DFT results

## substitutional germanium defect (Ge_In) near the interface of bixbyite In2O3(001) capped with amorphous Al2O3, 3.7 Å into the bixbyite In2O3 from interface 1
HISS results
remark: one site in one model; shallow levels aren't counted
stable charge across the gap of bixbyite In2O3: 1 e